First-principles data

scalar-relativistic PBE0 run on single gas-phase pair of neutral P and Cr atoms, lowest electronic state found, head-on collision, by centre-of-mass energy (remark: not checked against measurements) finished: distance of closest approach (at 1 eV) = 1.666 Å, distance of closest approach (at 3 eV) = 1.573 Å, distance of closest approach (at 10 eV) = 1.393 Å, distance of closest approach (at 30 eV) = 1.165 Å, distance of closest approach (at 100 eV) = 0.908 Å, distance of closest approach (at 300 eV) = 0.687 Å
harmonic transition-state theory on rev-vdW-DF2 run on surface decomposition of RuO3* to RuO2* + O* on the Al termination of RuAl(100) (remark: this method missed its lab check on barriers) finished: log10 of the forward rate constant in s⁻¹ (200 °C) = 9.9, log10 of the forward rate constant in s⁻¹ (300 °C) = 10.4, log10 of the forward rate constant in s⁻¹ (400 °C) = 10.9, log10 of the backward rate constant in s⁻¹ (300 °C, per site at unit coverages) = 1.9, log10 of the reaction probability per collision from the gas (300 °C) = 0.0
ωB97M-V//r2SCAN+rVV10 run on HCl adsorbed on fluorinated monoclinic ZrO2(001) with 7.5 bridging F per nm², coverage 0.93 per nm², reacted: split into Cl (on Zr) and H (on O), 1 Cl-H bond opened (remark: not checked against measurements) finished: reactive adsorption energy from the gas (negative if exothermic) = -1.34 eV
PBEsol on HSE06 geometries run on InGaZnO4 (space group P2/m), interstitial H next to interstitial O, Ga and Zn ordered in rows, charge 0, spin 1/2, about C1 symmetry, nucleus: O with 1 Ga at 1.82 Å and 2 Zn at 2.05 to 2.20 Å, with the most spin (remark: this charge is never the stable one) finished: isotropic ¹⁷O hyperfine coupling a = -23.0 MHz, axial ¹⁷O hyperfine coupling b (A∥ = a + 2b) = -81.7 MHz, quadrupole coupling eQVzz/h of ¹⁷O = -6.81 MHz, net spin on the atom (in its Voronoi cell) = 0.510 electrons
B2GP-PLYP-D3(BJ)//ωB97X-D3(BJ) run on gas-phase reaction e + HfCl4(AsH3) → HfCl3(AsH3) + Cl⁺ + 2e (remark: not checked against measurements) finished: thermochemical threshold energy at 0 K = 18.07 eV
a collision-limit estimate on CCSD(T)//PBE0-D3(BJ) run on gas-phase reaction GeCl3(OiPr) → GeCl3 + OiPr (remark: not checked against measurements) finished: log10 of an upper bound on the high-pressure rate constant in s⁻¹ (200 °C) = -22.3, log10 of an upper bound on the high-pressure rate constant in s⁻¹ (300 °C) = -14.9, log10 of an upper bound on the high-pressure rate constant in s⁻¹ (400 °C) = -9.7
ωB97M-V//ωB97X-D3(BJ) run on gas-phase dissociation As(tBu)⁻ → As⁻ + tBu (remark: not checked against measurements) finished: dissociation energy at 0 K = 2.18 eV
BEEF-vdW on rescaled rev-vdW-DF2 geometries run on outward migration of oxygen at the Ni/Si-terminated (111) surface of NiSi, axes b < a < c, 1.3 O atoms/nm², from its most stable site 2.15 to 4.3 Å deep to that up to 2.15 Å deep (remark: not checked against measurements; a lower minimum on the inner side makes the barrier from there higher; the saddle leads to a state with a displaced host atom) finished: overall barrier (without zero-point energy) = 0.66 eV
r2SCAN meta-GGA run on amorphous multicomponent oxide with In, Ga and Zn cations in a mole ratio of 1:1:2, Ga atom (neighbours O at 1.83, 1.84 and 1.92 Å; H at 1.60 Å; nearest metal Ga at 2.97 Å; 1.6 Å from the defect) at an O vacancy holding one H (charge +1; as H on metal; the missing O was bonded to 1 In, 1 Ga and 1 Zn; nearest metals Ga at 1.6 Å, In at 2.1 Å, Zn at 2.4 Å, Zn at 3.2 Å and Zn at 3.3 Å) (remark: not checked against measurements; a learned potential made the glass; without the cell's charged background, about 0.2 eV higher per unit of positive charge; with the core hole its sign may differ) finished: initial-state Ga 1s binding-energy shift (relative to its element's mean in the defect-free film) = 0.47 eV, initial-state Ga 1s binding-energy shift (relative to the same atom without the defect) = 0.66 eV
r2SCAN+rVV10 run on antiparallel bilayer of ZrSe2 on GaSe sliding from AbbA BaC to AbbA CbA stacking, sites lettered from the bottom, anions in capitals, strained to a common lattice (remark: not checked against measurements; the shear stress is rough) finished: peak interlayer shear stress (out of AbbA CbA stacking) = 380 MPa
optB88-vdW//rev-vdW-DF2 run on the reaction Ru(CH2CHCHCH2)* → Ru(CH2CHCHCH)* + H* on Ru(0001) (remark: this method puts whole depositions too far uphill) finished: reaction energy (each species adsorbed separately) = -0.22 eV
HSE06+rVV10 on r2SCAN+rVV10 geometries run on single Pd atom on free-standing graphene with a six-atom vacancy (one ring removed) whose 6 edge atoms are each terminated by one F (remark: not checked against measurements) finished: barrier to pass through the sheet from where it lands = 2.29 eV
optB88-vdW//r2SCAN+rVV10 run on clean, unfunctionalized surface of amorphous HfO2, reaction [C4H9S]* + MoO2Cl2 → Cl* + [C4H9S]MoO2Cl at a full inhibitor layer of butanethiol (bound by BuSH → C4H9S* + H*; 0.8 per nm²), 1.19 nm² cell (remark: not checked against measurements; one patch of a glass that a learned potential made) finished: reaction energy (from the separated reactants to the separated products) = -0.22 eV
ωB97M-V//ωB97X-D3(BJ) run on electron-attachment-induced cleavage of vapor-phase WClBr3 into neutral WBr3 and the atomic chlorine anion (remark: not checked against measurements) finished: thermochemical threshold energy at 0 K = 0.26 eV
r2SCAN meta-GGA run on fcc Ir(100) surface with one Cl adatom per surface cell, 118 Å² surface cell finished: mean Ir-Cl bond length between added atoms and the substrate = 2.38 Å
ωB97X-D3(BJ) run on transition state of the gas-phase reaction Hf(N(CH3)2)3Cp + Si(NH2)4 → Hf(NHSi(NH2)3)(N(CH3)2)2Cp + HN(CH3)2, singlet path; second reactant: a molecular model of an amino group; surface modeled: silicon nitride (remark: another of the model's groups binds in the highest saddle, which may lie too low) finished: Hf-H Mayer bond order (additional bond between the two reactants) = 0.12, total Hirshfeld charge on the first reactant's atoms = -0.14 e